[HSE06] Si dangling bond with two C back-bonds and one N back-bond near the nitridated SiO2/4H-SiC(11-20) interface, 0.7 Å from interface 2, 4H-SiC side (remark: one site in one model; this method failed its lab check): E_t − E_v (+1/0), 4H-SiC = 1.41 eV, E_C − ε(+1/0) of 4H-SiC = 1.73 eV, defect level (+1/0) above E_V of a-SiO2 = 4.00 eV, depth of the (+1/0) defect level below the conduction band edge of amorphous SiO2 = 3.47 eV, E_t − E_v (0/-1), 4H-SiC = 2.77 eV, E_C − ε(0/-1) of 4H-SiC = 0.37 eV
[HISS] O vacancy near the Al2O3/4H-SiC(0001) interface, depth 5.4 Å in a-Al2O3 from interface 1 with the Si face (0001) of 4H-SiC, site with 3 Al neighbours (remark: one site in one model; a metastable level in HSE06; the same calculation in HSE06 missed its lab check): E_t − E_v (+1/0), 4H-SiC = 0.27 eV